First-principles data

At the RPBE level, Ge diffusion along the Σ5 (210)[001] symmetric tilt grain boundary in fcc Ir (remark: the same calculation in r2SCAN missed its lab check) shows an E(substitutional Ge) − E(most stable Ge state there) of 0.00 eV, an E(Ge_Ir + V_Ir pair) − E(most stable Ge state there) of 1.04 eV and a ΔE of the Ge interstitial or interstitialcy vs. the most stable Ge configuration there of 1.04 eV.